Calculated properties

Task: estimate the harmonic transition-state theory on r2SCAN+rVV10//rev-vdW-DF2 result for SiCl* + H* → HCl* + Si* on an Co/Si-terminated CoSi2(110) slab (remark: the same calculation in rev-vdW-DF2 missed its lab check on barriers).
Answer: log10 of the forward rate constant in s⁻¹ (200 °C, per site at unit coverages) -9.0, log10 of the forward rate constant in s⁻¹ (300 °C, per site at unit coverages) -5.1, log10 of the forward rate constant in s⁻¹ (400 °C, per site at unit coverages) -2.3 and log10 of the backward rate constant in s⁻¹ (300 °C, per site at unit coverages) 9.5

Task: estimate the harmonic transition-state theory on r2SCAN+rVV10//rev-vdW-DF2 result for the reaction Cu(acac)* → Cu(CH3C(O)CHC(CH2)O)* + H* on Al/Cu-terminated θ-CuAl2(101) (acac: acetylacetonate) (remark: the same calculation in rev-vdW-DF2 missed its lab check on barriers).
Answer: log10 of the forward rate constant in s⁻¹ (200 °C) 1.2, log10 of the forward rate constant in s⁻¹ (300 °C) 3.0 and log10 of the forward rate constant in s⁻¹ (400 °C) 4.3

Task: estimate the harmonic transition-state theory on RPBE//rev-vdW-DF2 result for the reaction Si2Cl6* → 2 SiCl3* on Si-terminated PtSi(011) (axes b < a < c) precovered with 5.7 Cl per nm² (1.58 nm² cell) (remark: the surface itself rearranges; the layer rearranges into a higher form than its reference, and a lower one may exist; a lower path, on which other bonds change too, may exist; may be too fast, as any rise to the separated fragments isn't counted; the reactant is unbound in this method, so this means little).
Answer: log10 of the forward rate constant in s⁻¹ (200 °C) -55.9, log10 of the forward rate constant in s⁻¹ (300 °C) -44.1 and log10 of the forward rate constant in s⁻¹ (400 °C) -35.9

Q: What does harmonic transition-state theory on rev-vdW-DF2 give for CCHCHC* → 2 CHC* on Ir(100) (remark: this method missed its lab check on barriers)?
A: The log10 of the forward rate constant in s⁻¹ (200 °C) is 0.1, the log10 of the forward rate constant in s⁻¹ (300 °C) is 2.4, the log10 of the forward rate constant in s⁻¹ (400 °C) is 4.0 and the log10 of the backward rate constant in s⁻¹ (300 °C, per site at unit coverages) is -1.2.

Task: estimate the harmonic transition-state theory on RPBE//rev-vdW-DF2 result for the reaction MoH2Cp2* → MoH2(Cp)* + (Cp)* on Si-terminated Mo5Si3(110) (remark: the saddle has no imaginary mode on a rigid slab; DFT didn't follow the whole path; the reactant is unbound in this method, so this means little).
Answer: log10 of the forward rate constant in s⁻¹ (200 °C) 11.1, log10 of the forward rate constant in s⁻¹ (300 °C) 11.5 and log10 of the forward rate constant in s⁻¹ (400 °C) 11.8

Task: estimate the harmonic transition-state theory on rev-vdW-DF2 result for the reaction Rh(EtCp)(cod)* + O* → Rh(cyclo[C(CHCH3)CHCHCHCH])(cod)* + OH* on Rh(100) (cod: 1,5-cyclooctadiene) (remark: this method missed its lab check on barriers; an adsorbed state has a lower form, perhaps behind a barrier).
Answer: log10 of the forward rate constant in s⁻¹ (200 °C, per site at unit coverages) 5.0, log10 of the forward rate constant in s⁻¹ (300 °C, per site at unit coverages) 6.3 and log10 of the forward rate constant in s⁻¹ (400 °C, per site at unit coverages) 7.1

Q: What does harmonic transition-state theory on rev-vdW-DF2 give for the reaction Mo((CH3)3CN)2(N(CH3)2)2* → Mo((CH3)3CN)2(CH3NCH2)(N(CH3)2)* + H* on Si-terminated tetragonal MoSi2(112) precovered with 2.4 N(CH3)2 per nm² (lateral cell area: 1.65 nm²) (remark: this method missed its lab check on clean surfaces' barriers; may be too fast, as any rise to the separated fragments isn't counted)?
A: The log10 of the forward rate constant in s⁻¹ (200 °C) is -6.4, the log10 of the forward rate constant in s⁻¹ (300 °C) is -3.3, the log10 of the forward rate constant in s⁻¹ (400 °C) is -1.1 and the log10 of the reaction probability per collision from the gas (300 °C, if the layer doesn't block it) is -9.0.

Task: estimate the harmonic transition-state theory on rev-vdW-DF2 result for the RuHF4 + H → RuF4 + H2 reaction with all species adsorbed on Ru(0001) (remark: this method missed its lab check on barriers; the saddle has no imaginary mode on a rigid slab).
Answer: log10 of the forward rate constant in s⁻¹ (200 °C, per site at unit coverages) 3.0, log10 of the forward rate constant in s⁻¹ (300 °C, per site at unit coverages) 4.9, log10 of the forward rate constant in s⁻¹ (400 °C, per site at unit coverages) 6.3 and log10 of the backward rate constant in s⁻¹ (300 °C, per site at unit coverages) 7.0

Task: estimate the harmonic transition-state theory on RPBE//rev-vdW-DF2 result for the reaction OH* → H* + O* on Si-terminated HfSi(210) (axes b < c < a).
Answer: log10 of the forward rate constant in s⁻¹ (200 °C) -1.2, log10 of the forward rate constant in s⁻¹ (300 °C) 1.1, log10 of the forward rate constant in s⁻¹ (400 °C) 2.7 and log10 of the backward rate constant in s⁻¹ (300 °C, per site at unit coverages) -1.8

Q: What does harmonic transition-state theory on optB88-vdW//rev-vdW-DF2 give for the reaction Al(CH3)2Cl* → Al(CH3)Cl* + CH3* on Al/Rh-terminated RhAl(110) precovered with 15.8 Rh per nm² (1.01 nm² cell) (remark: the same calculation in rev-vdW-DF2 missed its lab check on clean surfaces' barriers; an adsorbed state may be short-lived; it may split as it lands; no saddle, as the path falls straight to the products; may be too fast, as any rise to the separated fragments isn't counted)?
A: The log10 of the forward rate constant in s⁻¹ (200 °C) is 13.0, the log10 of the forward rate constant in s⁻¹ (300 °C) is 12.9 and the log10 of the forward rate constant in s⁻¹ (400 °C) is 12.8.

Task: estimate the harmonic transition-state theory on optB88-vdW//rev-vdW-DF2 result for the reaction SiH3CH3* → CH3* + SiH3* on Si-terminated C54-TiSi2(111) precovered with 8.8 Si per nm² (1.36 nm² cell) (remark: the same calculation in rev-vdW-DF2 missed its lab check on clean surfaces' barriers).
Answer: log10 of the forward rate constant in s⁻¹ (200 °C) -6.5, log10 of the forward rate constant in s⁻¹ (300 °C) -3.4, log10 of the forward rate constant in s⁻¹ (400 °C) -1.2, log10 of the backward rate constant in s⁻¹ (300 °C, per site at unit coverages) -7.2 and log10 of the reaction probability per collision from the gas (300 °C) -15.1

Q: What does harmonic transition-state theory on r2SCAN+rVV10//rev-vdW-DF2 give for the reaction Mo(NH3)(PF3)4* → Mo(NH3)(PF3)3* + PF3* on Mo/N-terminated β-Mo2N(001) (remark: the same calculation in rev-vdW-DF2 missed its lab check on barriers; only an estimate, as no saddle converged)?
A: The log10 of the forward rate constant in s⁻¹ (200 °C) is 9.4, the log10 of the forward rate constant in s⁻¹ (300 °C) is 9.9, the log10 of the forward rate constant in s⁻¹ (400 °C) is 10.2 and the log10 of the backward rate constant in s⁻¹ (300 °C, per site at unit coverages) is -3.2.

Q: What does harmonic transition-state theory on optB88-vdW//rev-vdW-DF2 give for the reaction MoCp(CO)2(NO)* → MoCp(CO)2* + NO* on Mo(321) precovered with 10.8 O per nm² (1.67 nm² cell) (remark: the same calculation in rev-vdW-DF2 missed its lab check on clean surfaces' barriers; may be too fast, as any rise to the separated fragments isn't counted)?
A: The log10 of the forward rate constant in s⁻¹ (200 °C) is 4.9, the log10 of the forward rate constant in s⁻¹ (300 °C) is 6.3, the log10 of the forward rate constant in s⁻¹ (400 °C) is 7.3 and the log10 of the reaction probability per collision from the gas (300 °C, if the layer doesn't block it) is 0.0.

Task: estimate the harmonic transition-state theory on rev-vdW-DF2 result for formation of cyclo[C(CF3)CHC(CF3)OSiO]* and H* from cyclo[C(CF3)CHC(CF3)OSiHO]* on the Cu(111) facet (remark: this method missed its lab check on barriers).
Answer: log10 of the forward rate constant in s⁻¹ (200 °C) 9.0, log10 of the forward rate constant in s⁻¹ (300 °C) 9.9, log10 of the forward rate constant in s⁻¹ (400 °C) 10.5 and log10 of the backward rate constant in s⁻¹ (300 °C, per site at unit coverages) 11.2

Task: estimate the harmonic transition-state theory on rev-vdW-DF2 result for the reaction Ru(acac)2(CO)2* + H* → Ru(acac)(CO)2* + Hacac* on Al-terminated RuAl(100) precovered with 11.2 H per nm² (1.61 nm² cell, Hacac: acetylacetone (enol), acac: acetylacetonate) (remark: this method missed its lab check on clean surfaces' barriers; the barrier may be too low, as DFT didn't follow the whole path; DFT didn't follow the whole path; may be too fast, as any rise to the separated fragments isn't counted).
Answer: log10 of the forward rate constant in s⁻¹ (200 °C, per site at unit coverages) -9.8, log10 of the forward rate constant in s⁻¹ (300 °C, per site at unit coverages) -5.7 and log10 of the forward rate constant in s⁻¹ (400 °C, per site at unit coverages) -2.8

Q: What does harmonic transition-state theory on optB88-vdW//rev-vdW-DF2 give for the loss of one H atom from adsorbed CH2CHCH2 to the Pt(111) surface, leaving CH2CHCH* and H* (remark: the same calculation in rev-vdW-DF2 missed its lab check on barriers)?
A: The log10 of the forward rate constant in s⁻¹ (200 °C) is 3.8, the log10 of the forward rate constant in s⁻¹ (300 °C) is 5.5, the log10 of the forward rate constant in s⁻¹ (400 °C) is 6.6 and the log10 of the backward rate constant in s⁻¹ (300 °C, per site at unit coverages) is 6.4.

Q: What does harmonic transition-state theory on optB88-vdW//rev-vdW-DF2 give for the reaction Ti(CH3CH(CH3)O)* → Ti(CH3CH(CH2)O)* + H* on Si/Ti-terminated Ti5Si3(0001) (remark: the same calculation in rev-vdW-DF2 missed its lab check on barriers; the program warned about an electronic state)?
A: The log10 of the forward rate constant in s⁻¹ (200 °C) is 6.9, the log10 of the forward rate constant in s⁻¹ (300 °C) is 7.9, the log10 of the forward rate constant in s⁻¹ (400 °C) is 8.6 and the log10 of the backward rate constant in s⁻¹ (300 °C, per site at unit coverages) is -5.0.

Q: What does harmonic transition-state theory on RPBE//rev-vdW-DF2 give for the dissociation of adsorbed CH3N(CH3)CH2CHNCH into adsorbed N(CH3)2 and CH2CHNCH on the Al-terminated NiAl(100) surface?
A: The log10 of the forward rate constant in s⁻¹ (200 °C) is 6.5, the log10 of the forward rate constant in s⁻¹ (300 °C) is 7.8, the log10 of the forward rate constant in s⁻¹ (400 °C) is 8.7 and the log10 of the backward rate constant in s⁻¹ (300 °C, per site at unit coverages) is -0.5.

Q: What does harmonic transition-state theory on r2SCAN+rVV10//rev-vdW-DF2 give for the reaction (MeCp)* → cyclo[C(CH2)CHCHCHCH]* + H* on Hf/N-terminated HfN(100) (remark: the same calculation in rev-vdW-DF2 missed its lab check on barriers)?
A: The log10 of the forward rate constant in s⁻¹ (200 °C) is 2.6, the log10 of the forward rate constant in s⁻¹ (300 °C) is 4.3, the log10 of the forward rate constant in s⁻¹ (400 °C) is 5.5 and the log10 of the backward rate constant in s⁻¹ (300 °C, per site at unit coverages) is -2.4.

Q: What does harmonic transition-state theory on rev-vdW-DF2 give for the reaction AlH3(N(CH3)3)* → AlH3* + N(CH3)3* on Al/Co-terminated CoAl(110) precovered with 6.6 CO per nm² (lateral cell area: 0.91 nm²) (remark: this method missed its lab check on clean surfaces' barriers; no saddle, and the path may rise further; may be too fast, as any rise to the separated fragments isn't counted)?
A: The log10 of the forward rate constant in s⁻¹ (200 °C) is 0.7, the log10 of the forward rate constant in s⁻¹ (300 °C) is 3.1, the log10 of the forward rate constant in s⁻¹ (400 °C) is 4.7 and the log10 of the reaction probability per collision from the gas (300 °C, if the layer doesn't block it) is 0.0.

Q: What does harmonic transition-state theory on r2SCAN+rVV10//rev-vdW-DF2 give for the reaction Al(C2H5)2Cl* → Al(C2H5)Cl* + C2H5* on Al-terminated D023-ZrAl3(110) (remark: the same calculation in rev-vdW-DF2 missed its lab check on barriers; no saddle was found on the path)?
A: The log10 of the forward rate constant in s⁻¹ (200 °C) is 13.0, the log10 of the forward rate constant in s⁻¹ (300 °C) is 13.0, the log10 of the forward rate constant in s⁻¹ (400 °C) is 13.1, the log10 of the backward rate constant in s⁻¹ (300 °C, per site at unit coverages) is 12.1 and the log10 of the reaction probability per collision from the gas (300 °C) is 0.0.

Q: What does harmonic transition-state theory on rev-vdW-DF2 give for Al(CH3)2Cl* dissociation to Al(CH3)Cl* and CH3* on the Al-terminated Al3Ta(110) surface at a precoverage of 7.2 Br nm⁻² (lateral cell area: 1.4 nm²) (remark: this method missed its lab check on clean surfaces' barriers; the surface itself rearranges; the layer rearranges into a lower form than its reference; the barrier may be far too high, as the path may not begin at the reactant's lowest pose; counts from the reactant's rearranged layer; the top may be too high, as its layer is in a higher form than the reactant's; may include a further rebuilding of the surface; may be too fast, as any rise to the separated fragments isn't counted)?
A: The log10 of the forward rate constant in s⁻¹ (200 °C) is -1.9, the log10 of the forward rate constant in s⁻¹ (300 °C) is 0.6 and the log10 of the forward rate constant in s⁻¹ (400 °C) is 2.3.

Task: estimate the harmonic transition-state theory on RPBE//rev-vdW-DF2 result for the reaction Si3H8* → SiH3SiH2* + SiH3* on Si-terminated IrSi(011) (axes b < a < c) precovered with 7.6 Si per nm² (lateral cell area: 1.57 nm²) (remark: the reactant is unbound in this method, so this means little).
Answer: log10 of the forward rate constant in s⁻¹ (200 °C) 4.9, log10 of the forward rate constant in s⁻¹ (300 °C) 6.1 and log10 of the forward rate constant in s⁻¹ (400 °C) 7.0

Q: What does harmonic transition-state theory on RPBE//rev-vdW-DF2 give for NbBr5* + H* → NbBr4* + HBr* on Si-terminated NbSi2(10-12) with a H precoverage of 9.8 per nm² (lateral cell area: 1.53 nm²) (remark: the surface itself rearranges; the layer rearranges into a higher form than its reference, and a lower one may exist; it may split as it lands; the barrier may be too high, as the path starts above the reactants' lowest state; the saddle has no imaginary mode on a rigid slab; may be too fast, as any rise to the separated fragments isn't counted)?
A: The log10 of the forward rate constant in s⁻¹ (200 °C, per site at unit coverages) is -2.6, the log10 of the forward rate constant in s⁻¹ (300 °C, per site at unit coverages) is 0.4 and the log10 of the forward rate constant in s⁻¹ (400 °C, per site at unit coverages) is 2.5.

Q: What does harmonic transition-state theory on RPBE//rev-vdW-DF2 give for the reaction Co(acac)2* → Co(CH3C(O)CHC(CH2)O)(acac)* + H* on Co/Si-terminated CoSi(100) precovered with 2.6 N(CH3)2 per nm² (1.56 nm² cell, acac: acetylacetonate) (remark: may be too fast, as any rise to the separated fragments isn't counted; the reactant is unbound in this method, so this means little)?
A: The log10 of the forward rate constant in s⁻¹ (200 °C) is -3.9, the log10 of the forward rate constant in s⁻¹ (300 °C) is -1.3 and the log10 of the forward rate constant in s⁻¹ (400 °C) is 0.6.

Task: estimate the harmonic transition-state theory on r2SCAN+rVV10//rev-vdW-DF2 result for the reaction Al(C2H5)(acac)* → Al(acac)* + C2H5* on Al/Cu-terminated η2-CuAl(001) (axes b < c < a) (acac: acetylacetonate) (remark: the same calculation in rev-vdW-DF2 missed its lab check on barriers; the barrier may be too low, as DFT didn't follow the whole path; a much lower path may exist).
Answer: log10 of the forward rate constant in s⁻¹ (200 °C) -4.7, log10 of the forward rate constant in s⁻¹ (300 °C) -1.4, log10 of the forward rate constant in s⁻¹ (400 °C) 0.9 and log10 of the backward rate constant in s⁻¹ (300 °C, per site at unit coverages) 4.5

Q: What does harmonic transition-state theory on rev-vdW-DF2 give for the reaction Zr(CH3O)(MeCp)2(CH3)* → Zr(CH3O)(MeCp)(CH3)* + (MeCp)* on Si-terminated ZrSi2(021) (axes c < a < b) (remark: this method missed its lab check on barriers; the saddle is mainly another motion than the bond's breaking)?
A: The log10 of the forward rate constant in s⁻¹ (200 °C) is -6.6, the log10 of the forward rate constant in s⁻¹ (300 °C) is -3.4, the log10 of the forward rate constant in s⁻¹ (400 °C) is -1.2, the log10 of the backward rate constant in s⁻¹ (300 °C, per site at unit coverages) is -9.8 and the log10 of the reaction probability per collision from the gas (300 °C) is -11.0.